First-principles data

DFT (LDA) predicts that the (010) surface of AgCu5 (Cmmm) (21.9 Å film) (remark: doubtful: it includes the strain energy of another functional's geometry) has a surface energy of 2.29 J/m².
DFT-HSE06 gives Pd2NiTe6 (10-10) (P-31m) (d_slab = 6.0 Å) a work function of 4.99 eV.